Task: estimate the GGA-PBE result for the (10-10) surface of ZrTaN2 (P-3m1) (10.4 Å film).
Answer: D(E) averaged from about 0.2 eV below to about 0.2 eV above EF 0.466 states/eV per atom

Task: estimate the GGA-PBEsol result for the (100) surface of MoSi2-type Zr2Pd (I4/mmm) (6.6 Å film).
Answer: D(E) averaged from about 0.2 eV below to about 0.2 eV above EF 1.049 states/eV per atom

Q: What does GGA-PBE give for a Ni3 Sn4(001) slab (C2/m) (thickness t = 14.9 Å)?
A: The D(E) averaged from about 0.2 eV below to about 0.2 eV above EF is 0.539 states/eV per atom.

Task: estimate the GGA-PBEsol result for a Ni1 Si2 Zr1(100) slab (Pmn2_1) (thickness t = 5.8 Å).
Answer: D(E) averaged from about 0.2 eV below to about 0.2 eV above EF 0.625 states/eV per atom